Computed values

Cu(111) surface, 12.4 Å film | MEAM (force field) | surface energy: 1.17 J/m²; vs measured: Cu (Fm-3m): mean surface energy = 1.65 J/m² (solid-vapor)
Ga3AlP3As in R3m | HSE06@PBE | theoretical max. energy gap near EF: 1.962 eV | theoretical HOMO-LUMO gap: 1.962 eV